When GeIr2La2 in #15 is calculated with r2SCAN meta-GGA, the iridium electric field gradient (V_zz) is 38.6 ×10²¹ V/m² and the η_Q(Ir) is 0.73. We ran r2SCAN meta-GGA on F8Hg2KPd in #2 and found that its unsigned quadrupole coupling constant (QCC) of Hg is 353 MHz and its position of the highest-frequency peak in the mercury NQR spectrum is 182 MHz. When Ag4Au5Pd4 in #87 is calculated with r2SCAN meta-GGA, the η_Q(Ag) is 0.19. We ran r²SCAN+rVV10 on Y5Ge3(0001) deposited on SiO2(101) [I-42d] and found that its interface dipole potential is -1.08 eV. We ran r²SCAN + spin-orbit coupling on La2Ni15Au2 in R-3m and found that its magnetic anisotropy energy density is 0.80 MJ/m³, its E_MCA is 0.086 meV per magnetic atom, its magnetocrystalline anisotropy field μ₀H_A is 6.4 T, its magnetic hardness parameter κ is 3.19 and its theoretical maximum energy product is 20 kJ/m³. When interstitial O in spinel ZnIn2O4 in Fd-3m is calculated with r²SCAN with HSE06 band edges, the E(+2/+1) - E_VBM is 0.44 eV. When PdAuZn6 in C2/m is calculated with r2SCAN meta-GGA, the unsigned quadrupole coupling constant (QCC) of Au is 111 MHz and the position of the highest-frequency peak in the gold NQR spectrum is 63.0 MHz. We ran r2SCAN meta-GGA on Ir-193 Mossbauer data on Ge3IrNi12 in #123 and found that its electric quadrupole splitting at the iridium nucleus is -0.80 mm/s, its iridium electric field gradient (V_zz) is -5.22 ×10²¹ V/m² and its η_Q(Ir) is 0.00. We ran r²SCAN with HSE06 band edges on an In self-interstitial in In4O12Sn3 in #1 (growth conditions most conducive to defect formation) (remark: further charges may be stable) and found that its ΔE_f(q = +1) with the Fermi energy at the VBM is 0.61 eV. We ran PBE+D3 on D03 Fe3Ga in #225 and found that its orientation-averaged shear modulus G is 70.6 GPa and its aggregate Young's modulus is 189 GPa. We ran r²SCAN + spin-orbit coupling on MgCd4S5 in R3m and found that its intrinsic σ/τ at 900 K is 7.2e-05 ×10¹⁸ per Ω m s. We ran HSE06 + spin-orbit coupling on holes in BaPd2S4 in P21/m and found that its Seebeck coefficient (1e+18 cm⁻³ doping, 300 K) is 663 uV/K, its Seebeck coefficient (1e+19 cm⁻³ doping, 300 K) is 464 uV/K, its Seebeck coefficient (1e+20 cm⁻³ doping, 300 K) is 267 uV/K and its Seebeck coefficient (1e+21 cm⁻³ doping, 300 K) is 88 uV/K. When BaSe4SrTi in #11 is calculated with r²SCAN + spin-orbit coupling, the S (undoped, τ ∝ 1/DOS, 900 K) is 435 uV/K. When CaB2S4 in Pbcn (at 300 K) is calculated with r2SCAN meta-GGA, the κ_L ∥ b (within one 100 nm grain) is 3.1 W m-1 K-1 and the lattice thermal conductivity κ_L of an individual 100 nm crystallite along the c axis is 0.73 W m-1 K-1. We ran r2SCAN meta-GGA on Ga4IrRh3Y2 in #115 and found that its η_Q(Y) is 0.48, its iridium electric field gradient (V_zz) is 23.8 ×10²¹ V/m², its η_Q(Ir) is 0.00, its unsigned quadrupole coupling constant (QCC) of Ir is 469 MHz and its position of the highest-frequency peak in the iridium NQR spectrum is 235 MHz. When Ir-193 Mossbauer data on B3IrMo3 in #63 is calculated with r2SCAN meta-GGA, the electric quadrupole splitting at the iridium nucleus is -0.75 mm/s, the iridium electric field gradient (V_zz) is -4.65 ×10²¹ V/m² and the η_Q(Ir) is 0.55. When Cu2O7Sr4 in #14 is calculated with r2SCAN meta-GGA, the effective mass of the electron polaron is 5.1 mₑ. We ran r²SCAN + spin-orbit coupling on C8H7CuO2S in #7 and found that its undoped electrical conductivity over relaxation time along the best-conducting direction at 600 K is 3e-05 ×10¹⁸ per Ω m s, its undoped electrical conductivity over relaxation time along the best-conducting direction at 900 K is 0.0036 ×10¹⁸ per Ω m s, its relaxation-time-normalized conductivity at 600 K (undoped, second-highest principal value) is 1.8e-05 ×10¹⁸ per Ω m s and its relaxation-time-normalized conductivity at 900 K (undoped, second-highest principal value) is 0.0017 ×10¹⁸ per Ω m s. We ran HSE06 hybrid DFT on interstitial H in amorphous Nb2O5 (remark: this method failed its lab check; a learned potential made the glass; the carrier often lies away from the defect) and found that its standard deviation of the (0/-1) charge transition level above the VBM across sites is 0.36 eV and its standard deviation of the (+1/-1) charge transition level above the VBM across sites is 0.20 eV. We ran r²SCAN + spin-orbit coupling on Ta5Co8 in R-3m and found that its magnetic anisotropy energy density is 0.61 MJ/m³ and its E_MCA is 0.33 meV per magnetic atom. We ran r2SCAN meta-GGA on CdH6Na2Os in #164 and found that its unsigned quadrupole coupling constant (QCC) of Os is 414 MHz and its position of the highest-frequency peak in the osmium NQR spectrum is 207 MHz. We ran r2SCAN meta-GGA on Au-197 Mossbauer data on Ag3Au2Zn in #65 and found that its electric quadrupole splitting at the gold nucleus is -0.36 mm/s, its gold electric field gradient (V_zz) is -3.26 ×10²¹ V/m² and its η_Q(Au) is 0.56. When Al5CaIr in #123 is calculated with r2SCAN meta-GGA, the position of the highest-frequency peak in the iridium NQR spectrum is 43.9 MHz. We ran r²SCAN+U with HSE06's shift on amorphous Si90La10 oxide (remark: a learned potential made the glass) and found that its computed optical gap E_opt from Tauc extrapolation is 6.755 eV and its real part of the refractive index at 633 nm is 1.531. We ran r2SCAN meta-GGA on Ga3Ir in #136 and found that its iridium electric field gradient (V_zz) is 4.53 ×10²¹ V/m², its η_Q(Ir) is 0.64, its unsigned quadrupole coupling constant (QCC) of Ir is 89.4 MHz and its position of the highest-frequency peak in the iridium NQR spectrum is 47.7 MHz. We ran HSE06 + spin-orbit coupling on mobile holes (h⁺) in Al(OH)2Cl·2H2O in #15 (remark: The holes are so heavy that they may hop rather than move in bands, which the calculation assumes) and found that its Seebeck coefficient (1e+18 cm⁻³ doping, 300 K) is 817 uV/K, its Seebeck coefficient (1e+19 cm⁻³ doping, 300 K) is 618 uV/K, its Seebeck coefficient (1e+20 cm⁻³ doping, 300 K) is 420 uV/K and its Seebeck coefficient (1e+21 cm⁻³ doping, 300 K) is 223 uV/K. We ran r²SCAN+rVV10 with HSE06 band edges on NbFeSb(110) on a PbBi2S4(001) substrate (remark: this method missed its lab check) and found that its conduction band step from the substrate to the film is 0.83 eV. We ran HSE06 + spin-orbit coupling on CB electrons in GePtS3 in #12 and found that its maximum power factor divided by relaxation time at room temperature is 8.2 ×10¹⁰ W/(m K² s) and its maximum power factor divided by relaxation time at 900 K is 44 ×10¹⁰ W/(m K² s). We ran r2SCAN meta-GGA on a neutral Sn monovacancy in Mn6ScSn6 in #191 (Wyckoff 2c, x = 1/3, y = 2/3, z = 0, Sn-rich growth) and found that its energy of formation with atoms fixed at their unrelaxed positions is 2.04 eV. When holes in Cs2NaInF6 in Fm-3m is calculated with HSE06 + spin-orbit coupling (remark: The holes are so heavy that they may hop rather than move in bands, which the calculation assumes), the Seebeck coefficient (1e+18 cm⁻³ doping, 300 K) is 830 uV/K, the Seebeck coefficient (1e+19 cm⁻³ doping, 300 K) is 632 uV/K, the Seebeck coefficient (1e+20 cm⁻³ doping, 300 K) is 433 uV/K and the Seebeck coefficient (1e+21 cm⁻³ doping, 300 K) is 236 uV/K. We ran HSE06 + spin-orbit coupling on alpha-MgNa2Pb and found that its S (undoped, τ ∝ 1/DOS, 900 K) is 10 uV/K. We ran r²SCAN+U+rVV10 shifted to the HSE06 gap on Br8Fe2Na in #2 and found that its 589 nm refractive index for polarization 17° off the c-axis is 1.89, its refractive index at 589 nm for light polarized at 18° to b is 1.96 and its n(589 nm) nearly ⊥ bc is 2.26.